Computed values

Compound & Space group & Functional & Index of refraction n at a wavelength of 589 nm accounting for electron-hole attraction \\
\hline
Ca2ZnO3 & P-3m1 & HSE06+BSE & 2.085 \\
orthorhombic strontium zirconate & No. 62 & HSE06+BSE & 2.163 \\